formula & symmetry & case & method & remark & result & measured \\
\hline
SnGe5Se5Te & P3m1 & - & r2SCAN meta-GGA & - & harmonic mean of the directional hole effective masses 0.488 m_0 & - \\
AlLuO7Si2 & C2, no. 5 & - & DFT (PBEsol) & - & speed of sound (shear waves, polycrystal) 3.698 km/s; Debye characteristic temperature from elastic data 557.0 K & - \\
Cl6Pb2RbTl & R3, no. 146 & - & WC & - & conduction-band effective mass 0.88 m_0 & - \\
PtTe2 & P-3m1 & -2.4% biaxial strain in the (0001) plane & SevenNet-0 (machine-learned potential) & without LO-TO splitting & highest phonon wavenumber at q = 0 (without LO–TO splitting) 126 cm-1 & - \\
Cd4SnGeO8 & C2/m & +1.5% biaxial strain in the (010) plane, other dimensions held & r2SCAN meta-GGA & - & lowest zone-center optical phonon frequency (negative if imaginary) 60.26 cm-1 & - \\
antifluorite magnesium silicide & - & - & PET-MAD-S 1.6 (machine-learned potential) & - & lowest zone-center optical phonon frequency (negative if imaginary) 270.4 cm-1 & - \\
YHfNbO6 & P-31c & - & WC & - & calculated minimum vertical band gap 3.662 eV & - \\
As2FO4Tl & C2/m, no. 12 & - & DFT (PBEsol) & without LO-TO splitting & highest phonon wavenumber at q = 0 (without LO–TO splitting) 552 cm-1 & - \\
RhY3Zn2 & P4/mmm, no. 123 & - & PET-OMat-S (machine-learned potential) & without LO-TO splitting & highest phonon wavenumber at q = 0 (without LO–TO splitting) 176 cm-1 & - \\
Ag2Au & I4/mmm, no. 139 & biaxially strained by +3% in the (001) plane, cell otherwise fixed & DFT (PBEsol) & without LO-TO splitting & highest phonon wavenumber at q = 0 (without LO–TO splitting) 138 cm-1 & - \\
AsAuKRb & P2_1/m, no. 11 & - & DD-PBE0 & - & calculated minimum vertical band gap 1.760 eV & - \\
S3Se2Sn3Te & P3m1, no. 156 & - & r2SCAN+rVV10 & - & volume 26 Å³ per atom & - \\
GeSi2 & Imma, no. 74 & -2% (001) biaxial strain & DFT (PBEsol) & - & length of lattice vector a 3.818 Å; b-axis length 11.44 Å; c lattice constant 5.584 Å; volumetric mass density 3.507 g cm⁻³; nearest-neighbor distance averaged over all atoms 2.348 Å; shortest Si–neighbor distance in the first coordination shell 2.332 Å & - \\
AgNi4 & Immm, no. 71 & - & r2SCAN+rVV10 & - & density of states within about 0.4 eV of the Fermi energy 1.071 states/eV per atom; DOS spin polarization near EF -70.87 %; maximum spin magnetic moment on a single atom 0.775 μ_B & - \\
AuSbSr & P6_3/mmc, no. 194 & - & optB88-vdW & - & calculated bandgap energy 0.0 eV & - \\
chalcopyrite magnesium silicon phosphide & - & - & Hartree-Fock & - & calculated bandgap energy 7.4 eV & band gap 2.03 eV (chalcopyrite) \\